Compound, Space group, System, Method, Remark, Result, experimental value
orthorhombic SrSn4Te5, Immm, -, r2SCAN + SOC, "The undoped crystal's own electrons and holes change the coefficient by 10 μV/K or more up to 10¹⁸ per cm³ at 600 K and up to 10¹⁹ at 900 K, and the second set's often at heavier doping and lower temperature too. Those values hang on the gap, and on giving electrons and holes the same relaxation time. r2SCAN usually makes a gap too narrow. HSE06 gives these bands a gap of 0.48 eV", Seebeck tensor component Scc at 900 K without doping 3 μV K⁻¹, -
lead(110) on a Bi12GeO20(110) substrate, -, -, r2SCAN+rVV10 with HSE06 band edges, this method failed a lab check: a barrier's change between two metals on one substrate, n-type Schottky barrier height 0.62 eV, -
ZnMnAsO6, P-31c, -, r2SCAN+U, -, B/G ratio 3.12, -
gallium(II) sulfide/bismuth tellurobromide bilayer, -, -, r2SCAN+rVV10 with HSE06 band edges, this method failed a lab check: barrier for holes, VBO (BiTeBr relative to GaS) -0.092 eV, -
2-manganese tetraphosphide, -, structure from r2SCAN relaxation, "G0W0 and the Wannier-Mott model, for the lowest exciton, which may be dark or indirect", "estimated for the indirect exciton, with the direct one at 0.86 eV, and with the binding by the Wannier–Mott model", calculated optical band gap 0.75 eV, "MnP4 (monoclinic 8-layer (8L), C2/c): band gap 0.28 eV (single crystal, thermal gap, twice the resistivity activation energy, resistivity vs temperature)"
Zr0.625Cr0.375O2, P21/c, configurationally random alloy, HSE, -, calculated bandgap 2.74 eV, -
orthorhombic Sr2Mn2O5, Cmmm, -, r2SCAN + SOC, -, magneto-crystalline anisotropy energy E_MCA 0.19 meV per magnetic atom, -
Ba3Au2, R-3c, -, r²SCAN, -, electric field gradient Vzz at Au 1.11 ×10²¹ V/m²; Au quadrupolar asymmetry parameter ηQ 0.00, -
monoclinic Y3VO5(OH)3, P21/m, absolute temperature 300 K, r2SCAN+U, -, frequency at which the normalised accumulated lattice thermal conductivity for 100 nm crystallites reaches 90% 233 cm^-1, -
RbNa3Au2Sb2, Pm, -, r2SCAN+rVV10 shifted to the HSE06 gap, -, "linear absorption coefficient (direct transitions, 589 nm) 19 per μm", -
tetragonal Mn2RhPt, I4/mmm, -, r2SCAN + SOC, -, orbital magnetic moment of manganese with spins along c 0.017 Bohr magnetons; orbital magnetic moment of manganese with spins along the a axis 0.020 Bohr magnetons, -
monoclinic NaOsCl5, C2/c, -, r2SCAN+rVV10, -, electric field gradient Vzz at Os -18.9 ×10²¹ V/m²; Os quadrupolar asymmetry parameter ηQ 0.60, -